Simulation summary

Q: What does DFT-HSE06 give for a Si vacancy near the interface between SiO2 and relaxed Si0.25Ge0.75(001) (2.4 Å deep in Si0.25Ge0.75 from interface 1, site coordinated by 2 Ge and 2 Si) (remark: one site in one model; shallow levels aren't counted; the defect moves or rebonds away from this site; includes a wider rearrangement of the stack; its rebonding leaves an atom further out short of a bond)?
A: The equilibrium trap charge state with the Fermi level at Ev of Si0.25Ge0.75 is 0.00 e and the favored charge state under n-type-limit conditions, EF = EC of Si0.25Ge0.75 is -3 e.